Computed values

subsurface interstitial O under the Ni/Si-terminated NiSi(010) surface (axes b < a < c, 1.7 O atoms/nm², most stable site up to 2.15 Å deep) was studied in BEEF-vdW on rescaled rev-vdW-DF2 geometries (remark: the same calculation in rev-vdW-DF2 missed its lab check on pure metals), where its absorption energy (O taken from gaseous H2O minus H2, negative if exothermic) equals 1.78 eV and its energy relative to O on the surface equals 2.88 eV.

Within r2SCAN+rVV10 on rescaled rev-vdW-DF2 geometries, subsurface hydrogen occupying an interstitial position in Rh(100) (1.7 H atoms/nm², most stable site 2.15 to 4.3 Å deep) is found to have an absorption energy (H taken from gaseous ½ H2, negative if exothermic) of 0.24 eV.

subsurface sulfur occupying an interstitial position in W(100) (1.2 S atoms/nm², most stable site 2.15 to 4.3 Å deep) was studied in RPBE on rescaled rev-vdW-DF2 geometries (remark: the same calculation in rev-vdW-DF2 missed its lab check on pure metals; a host atom moved far off its site), where its absorption energy (S taken from gaseous H2S minus H2, negative if exothermic) equals 3.39 eV and its energy relative to S on the surface equals 6.02 eV.

subsurface interstitial S under the Al/Co-terminated CoAl(110) surface (1.5 S atoms/nm², most stable site 2.15 to 4.3 Å deep) was studied in rev-vdW-DF2 (remark: this method missed its lab check on pure metals; magnetic, but relaxed without spin; metastable, as a structure with a displaced host atom lies lower), where its absorption energy (S taken from gaseous H2S minus H2, negative if exothermic) equals 4.27 eV and its energy relative to S on the surface equals 6.38 eV.

subsurface phosphorus occupying an interstitial position in Pt(111) (2.1 P atoms/nm², most stable site up to 2.15 Å deep) was studied in RPBE on rescaled rev-vdW-DF2 geometries (remark: the same calculation in rev-vdW-DF2 missed its lab check on pure metals), where its absorption energy (P taken from gaseous PH3 minus 3/2 H2, negative if exothermic) equals -1.10 eV and its energy relative to P on the surface equals 0.86 eV.

P absorbed interstitially just under the Si-terminated IrSi(011) surface (axes b < a < c, 1.3 P atoms/nm², most stable site up to 2.15 Å deep) was studied in r2SCAN+rVV10 on rescaled rev-vdW-DF2 geometries (remark: the same calculation in rev-vdW-DF2 missed its lab check on pure metals; a host atom moved far off its site; metastable, as a structure with a displaced host atom lies over 1 eV lower), where its absorption energy (P taken from gaseous PH3 minus 3/2 H2, negative if exothermic) equals 1.42 eV and its energy relative to P on the surface equals 2.25 eV.

Within RPBE on rescaled rev-vdW-DF2 geometries, subsurface nitrogen occupying an interstitial position in Ti(0001) (1.9 N atoms/nm², most stable site up to 2.15 Å deep) (remark: the same calculation in rev-vdW-DF2 missed its lab check on pure metals; magnetic, but relaxed without spin) is found to have an absorption energy (N taken from gaseous NH3 minus 3/2 H2, negative if exothermic) of -2.13 eV and an energy relative to N on the surface of -0.47 eV.

subsurface interstitial S beneath the ferromagnetic Ni(100) surface (1.8 S atoms/nm², most stable site 2.15 to 4.3 Å deep) was studied in RPBE on rescaled rev-vdW-DF2 geometries (remark: the same calculation in rev-vdW-DF2 missed its lab check on pure metals; a host atom moved far off its site), where its absorption energy (S taken from gaseous H2S minus H2, negative if exothermic) equals 1.75 eV and its energy relative to S on the surface equals 3.99 eV.